At the DD-PBE0 on HSE06 geometries level, an In-site vacancy (VIn) in zinc-blende indium monophosphide [F-43m] (charge -2, spin 1/2, about C3v symmetry, nucleus: In with 4 P at 2.51 to 2.59 Å, 4.9 Å from the atom with the most spin, mean of 6 alike) (remark: the isotropic part lacks core polarization) shows a ¹¹⁵In isotropic hyperfine constant of -8.05 MHz and a ¹¹⁵In dipolar hyperfine coupling T (A∥ = A_iso + 2T) of 0.18 MHz.
At the PBEsol on HSE06 geometries level, the Zn-vacancy pair (ZnIn–VIn) in bixbyite diindium trioxide (charge -1, spin 1/2, on the In site with 6 O at a mean 2.18 Å and the In site with 6 O at a mean 2.19 Å, about C1 symmetry, nucleus: In with 6 O at 2.14 to 2.35 Å, 3.21 Å from the atom with the most spin) (remark: the isotropic part lacks core polarization) shows a ¹¹⁵In isotropic hyperfine constant of -48.3 MHz and a ¹¹⁵In dipolar hyperfine coupling T (A∥ = A_iso + 2T) of -0.74 MHz.
At the HSE level, Ir on Ga's site in InGaZnO4 [P2/m] (Ga and Zn ordered in rows, charge +1, spin 1/2, about Cs symmetry, nucleus: In with 6 O at 2.16 to 2.23 Å, 5.0 Å from the atom with the most spin, mean of 2 alike) (remark: the isotropic part lacks core polarization) shows a ¹¹⁵In isotropic hyperfine constant of 3.26 MHz and a ¹¹⁵In dipolar hyperfine coupling T (A∥ = A_iso + 2T) of 0.19 MHz.